Cu4O(PO4)2 (space group No. 62)
functional: r2SCAN+U
incompressibility: 111 GPa

Sc2AlTi2N3 (space group No. 194)
functional: r2SCAN
incompressibility: 181 GPa

KSbS2 (space group P21/c)
functional: r2SCAN+rVV10
incompressibility: 21 GPa

CuGaSnS4 (space group No. 74)
functional: r2SCAN+rVV10
incompressibility: 89 GPa

Ca2Zr3O8 (space group No. 12)
functional: r2SCAN
incompressibility: 122 GPa

Cu2BeSnTe4 (space group No. 82)
functional: r2SCAN+rVV10
incompressibility: 57 GPa

Na4WO5 (space group No. 2)
functional: r2SCAN
incompressibility: 70 GPa

cinnabar-type HgSe
functional: r2SCAN+rVV10
incompressibility: 25 GPa
measured: HgSe (zincblende, F-43m): bulk modulus = 51.7 GPa

Ag2CdSiTeSe3 (space group No. 8)
functional: r2SCAN+rVV10
incompressibility: 48 GPa

Mg2V4O9 (space group No. 15)
functional: r2SCAN
incompressibility: 200 GPa

Zn3BeS4 (space group R3m)
functional: r2SCAN
incompressibility: 82 GPa

C14Cl2F8 (space group No. 14)
functional: r2SCAN+D4
incompressibility: 13 GPa

Pd8CuGe2 (space group No. 71)
functional: r2SCAN
incompressibility: 169 GPa

TbGaO3 (space group Pnma)
functional: r2SCAN+U
incompressibility: 202 GPa

ZrCu3 (space group Pmmn)
functional: r2SCAN
incompressibility: 144 GPa

Sr2YCu3O7 (space group No. 47)
functional: r2SCAN
incompressibility: 140 GPa

Cs2Te3 (space group No. 36)
functional: r2SCAN
incompressibility: 11 GPa

Cd2GeTe4 (space group No. 82)
functional: r2SCAN+rVV10
incompressibility: 32 GPa

NaLi2La7Fe2O16 (space group No. 8)
functional: r2SCAN
incompressibility: 132 GPa

BaMgZn2 (space group No. 62)
functional: r2SCAN
incompressibility: 33 GPa

Tb2Ni2Zn (space group No. 71)
functional: r2SCAN
incompressibility: 95 GPa

MgCdSn2P4 (space group I-4)
functional: r2SCAN+rVV10
incompressibility: 66 GPa

SrGa2Se4 (space group No. 66)
functional: r2SCAN+rVV10
incompressibility: 36 GPa

Sc2Ti2O7 (space group No. 12)
functional: r2SCAN
incompressibility: 147 GPa

Ba5In4Sb6 (space group No. 59)
functional: r2SCAN+rVV10
incompressibility: 35 GPa

NdGaTe2 (space group No. 11)
functional: r2SCAN+rVV10
incompressibility: 54 GPa

TaMo3 (space group No. 225)
functional: r2SCAN
incompressibility: 257 GPa

PrRh5P2 (space group Immm)
functional: r2SCAN
incompressibility: 195 GPa

Ca2LaRuO6 (space group No. 4)
functional: r2SCAN
incompressibility: 139 GPa

Zn2In2S5 (space group No. 160)
functional: r2SCAN+rVV10
incompressibility: 63 GPa

Hf2GeN (space group No. 194)
functional: r2SCAN
incompressibility: 181 GPa

Cr3MoO6 (space group No. 146)
functional: r2SCAN+U
incompressibility: 222 GPa